HSE06 hybrid DFT run on KAuBr₆ (P1̄, No. 2), substitutional Cs on the K site, 1 in 4 (remark: doubtful: it includes the strain energy of another functional's geometry) finished: substitution energy = -0.24 eV
HSE06 hybrid DFT run on α-manganese molybdate (C2/m, No. 12), substitutional Co on the Mn site (site 2 of 2), 1 in 4 (remark: not the ground state; doubtful: it includes the strain energy of another functional's geometry) finished: substitution energy = 1.19 eV
r2SCAN meta-GGA run on chalcopyrite zinc tin arsenide, substitutional Ga on the Sn site, 1 in 8 finished: substitution energy = -0.07 eV
DFT-LDA run on SbS₂, substitutional Te on the S site (next to 1 Sb) in a sheet, 1 in 20 (remark: doubtful: it includes the strain energy of another functional's geometry) finished: substitution energy = 1.34 eV
MACE-MPA-0 (machine-learned potential) run on Pd₂Ge (P31m, No. 157), substitutional Ag on the Ge site (site 2 of 2), 1 in 9 finished: substitution energy = 1.55 eV
PET-MAD-S 1.6 (machine-learned potential) run on ZnGa2O4 (Imma), Al substituting for Zn, 1 in 4 finished: substitution energy = -3.45 eV
r2SCAN+D3(BJ) run on ScHfTe4 (P2/m), Ti substituting for Hf, 1 in 4 finished: substitution energy = 0.58 eV
PET-OMAD-S (machine-learned potential) run on MgNb₄O₁₀ (P1, No. 1), substitutional Ti on the Nb site (site 4 of 4), 1 in 8 finished: substitution energy = -1.32 eV